Simulation summary

At the r2SCAN+D4 level, Bi_Cu in Ba2CuO3 (barium copper oxide) (#71) (substitution level 1/5) (remark: doubtful: the average over energy may be far from the value at the Fermi level itself, and can even change the other way) shows an electronic DOS in a window of about ±0.4 eV centered on the Fermi energy of 0.141 states/eV per atom.

According to r²SCAN, VB (vanadium monoboride) (#62) has an electronic DOS in a window of about ±0.4 eV centered on the Fermi energy of 0.278 states/eV per atom, a Voigt–Reuss–Hill shear modulus of 250.7 GPa, a Young's modulus E in the Hill approximation of 582.3 GPa, a ν_VRH of 0.161, a speed of sound (longitudinal, polycrystalline) of 10.44 km/s and a transverse sound velocity v_t of the polycrystalline aggregate of 6.632 km/s.

According to r²SCAN, a neutral Sb vacancy in GaGe2Sb (I-42d) (32-atom cell) has an electronic DOS in a window of about ±0.4 eV centered on the Fermi energy of 0.184 states/eV per atom.

According to HSE, Pb substituting for Sb in Ti4AuSbN2 (P-6m2) (1 in 4) has an electronic DOS in a window of about ±0.4 eV centered on the Fermi energy of 0.534 states/eV per atom.

At the r2SCAN-L level, a neutral V vacancy in V3P (Pm-3n) (32-atom cell) (remark: doubtful: the average over energy may be far from the value at the Fermi level itself, and can even change the other way) shows an electronic DOS in a window of about ±0.4 eV centered on the Fermi energy of 0.735 states/eV per atom.

According to HSE, neutral O_i in Zr6Pb2O (zirconium lead oxide) (#128) (36-atom supercell) has an electronic DOS in a window of about ±0.4 eV centered on the Fermi energy of 0.501 states/eV per atom.

At the OFR2 level, neutral V_Al (8-fold site) in CrFe5Al4 intermetallic (#123) (40-atom supercell) shows an electronic DOS in a window of about ±0.4 eV centered on the Fermi energy of 0.931 states/eV per atom, a spin polarization near E_F of 4.19 %, a net spin magnetization integrated over the cell of 12.85 μ_B and a maximum site-projected spin moment of 1.644 μ_B.

According to GGA-PBEsol, Si_As in BaAg4As2 (barium silver arsenide) (#136) (substitution level 1/8) has an electronic DOS in a window of about ±0.4 eV centered on the Fermi energy of 0.284 states/eV per atom.

At the HSE level, neutral Ca_Ir in CaNb2Ir2 intermetallic (#139) (25-atom supercell) shows an electronic DOS in a window of about ±0.4 eV centered on the Fermi energy of 0.544 states/eV per atom.

At the LDA (VWN) level, Nb2GaN (niobium gallium nitride) (#194) shows an electronic DOS in a window of about ±0.4 eV centered on the Fermi energy of 0.484 states/eV per atom.

At the GGA-PBEsol level, Pb substituting for Zr (site 2 of 2) in SrHfZr2N4 (R3m) (1 in 8) (remark: doubtful) shows an electronic DOS in a window of about ±0.4 eV centered on the Fermi energy of 0.256 states/eV per atom.

According to HSE, famatinite-type Cu3AsSe4 has an electronic DOS in a window of about ±0.4 eV centered on the Fermi energy of 0.119 states/eV per atom.

According to TM, Cl_S (site 1 of 3) in PdNb2S6 (palladium niobium sulfide) (#12) (Cl doping level: 5.56%) has an electronic DOS in a window of about ±0.4 eV centered on the Fermi energy of 0.176 states/eV per atom.

At the OFR2 level, Ta_Nb (8-fold site) in Nb6Si5 (niobium silicide) (#15) (substitution level 1/24) shows an electronic DOS in a window of about ±0.4 eV centered on the Fermi energy of 0.529 states/eV per atom.

According to MS-B86bl, neutral Au_Ga (4-fold site) in CaAuZnGa2 intermetallic (#44) (25-atom supercell) has an electronic DOS in a window of about ±0.4 eV centered on the Fermi energy of 0.386 states/eV per atom.

At the rev-vdW-DF2 level, neutral S_W in TaWS2Se2 (#156) (24-atom supercell) shows an electronic DOS in a window of about ±0.4 eV centered on the Fermi energy of 0.552 states/eV per atom.

According to HSE03, Bi_Sb in Y2Pt9Sb (yttrium platinum antimonide) (#123) (substitution level 1/4) has an electronic DOS in a window of about ±0.4 eV centered on the Fermi energy of 0.401 states/eV per atom.

At the r2SCAN+SOC level, neutral Ta_W in Ta2WSi2 (tantalum tungsten silicide) (#127) (30-atom supercell) shows an electronic DOS in a window of about ±0.4 eV centered on the Fermi energy of 0.503 states/eV per atom.

According to HSE, Ge substituting for O in IrO2 (Pa-3) (1 in 32) has an electronic DOS in a window of about ±0.4 eV centered on the Fermi energy of 0.464 states/eV per atom.

According to r2SCAN+SOC, Ga_In in Ca2Zn3In intermetallic (#8) (substitution level 1/4) has an electronic DOS in a window of about ±0.4 eV centered on the Fermi energy of 0.437 states/eV per atom.

At the GGA-PBEsol level, Co substituting for Ir in La2IrPd (P4/mmm) (1 in 8) shows an electronic DOS in a window of about ±0.4 eV centered on the Fermi energy of 0.631 states/eV per atom.

According to SOGGA11, Se_N (site 1 of 4) in Hf6TiN7 (hafnium titanium nitride) (#166) (Se doping level: 14.3%) has an electronic DOS in a window of about ±0.4 eV centered on the Fermi energy of 0.389 states/eV per atom.

According to rMS-RPBEl, AuSnSb (gold tin antimonide) (#61) has an electronic DOS in a window of about ±0.4 eV centered on the Fermi energy of 0.306 states/eV per atom.

At the r2SCAN+rVV10 level, Fe substituting for Si in Co2HfSi2 (I4/mmm) (1 in 10) shows an electronic DOS in a window of about ±0.4 eV centered on the Fermi energy of 0.531 states/eV per atom.